DFT results

Formula & Space group & Method & Result \\
\hline
TiNi5Si & P4/mmm & r²SCAN & Ti 3d electron count per atom (filled states) 2.9; centre of gravity of the occupied Ti 3d states with respect to the Fermi energy -3.10 eV; Ni 3d electron count per atom (filled states) 8.9; centre of gravity of the occupied Ni 3d states with respect to the Fermi energy -2.62 eV; Si 3p electron count per atom (filled states) 3.2; centre of gravity of the occupied Si 3p states with respect to the Fermi energy -4.78 eV \\
HS$_2$IO$_8$ & #14 & r²SCAN+rVV10 & hull distance 0.0 meV per atom; cohesive energy of the solid 3.77 eV/atom; ρ$_{calc}$ 3.26 g/cc; formation energy with SOC -1.047 eV/atom \\
La2Ag3 & I4/mmm & r²SCAN & perceptual lightness L* 79; CIELAB a* (+ red, − green) 2; CIELAB yellow-blue coordinate b* 5; CIELAB chroma C* 6 \\
ScZrFeCo & #216 & r²SCAN & R(450 nm) 50 %; R(550 nm) 50 %; R(633 nm) 56 %; R(650 nm) 56 % \\
Co$_2$Pt$_9$Zn & #123 & r²SCAN & formation energy per atom -0.2 eV/atom \\
RbLiCoO$_3$ & #63 & r²SCAN+U & n-type DOS effective mass 4.0 m_e; N$_c$ at 300 K 2e+20 cm⁻³; gap to the next-higher conduction band in the same spin channel 1.17 eV; hole mass 8.6 m_e; hole density-of-states effective mass 15 m_e; 300 K effective density of valence-band states N$_V$ 1.4e+21 cm⁻³ \\
ordered CaI$_{0.5}$Br$_{1.5}$ & #164 & r²SCAN+rVV10 & mean net atomic charge of Ca from Bader analysis 1.55 e; mean net atomic charge of I from Bader analysis -0.74 e; mean net atomic charge of Br from Bader analysis -0.79 e \\
guanine (C$_5$H$_5$N$_5$O) & - & r²SCAN+rVV10 shifted to the HSE06 gap & direct-transition absorption onset at α = 1 × 10⁴ cm⁻¹ 3.92 eV; computed E$_{onset}$ − E$_g$ 0.00 eV; direct-transition absorption onset at α = 10 × 10⁴ cm⁻¹ 4.10 eV; absorption coefficient at 589 nm from direct transitions 0.00 per μm; theoretical maximum power conversion efficiency of a 0.5 μm thick solar cell from direct absorption 0.1 % \\
RhPt7Cu4 & P-3m1 & r²SCAN & magnetic polarization J 0.076 T; spin polarization at the Fermi level -5 % \\
Ba$_2$SrBi$_2$ & #164 & r²SCAN+rVV10 shifted to the HSE06 gap & refractive index perpendicular to the c axis at 589 nm 3.81; RI at 589 nm (along c) 3.99 \\
Na$_6$NiI$_8$ & #225 & r²SCAN+U+rVV10 & electric field gradient V$_{zz}$ at Na 0.196 ×10²¹ V/m²; electric field gradient asymmetry η at the sodium nucleus 0.66; absolute value of the nuclear quadrupole coupling constant of sodium 0.493 MHz; highest zero-field quadrupole resonance frequency of the Na nuclei 0.264 MHz; electric field gradient V$_{zz}$ at Ni -0.027 ×10²¹ V/m²; electric field gradient asymmetry η at the nickel nucleus 0.00 \\
Ca$_2$PtGa$_7$ & #115 & r²SCAN & ε′(633 nm) -0.29; absorptive part ε$_2$ of the complex permittivity for 633 nm light 30 \\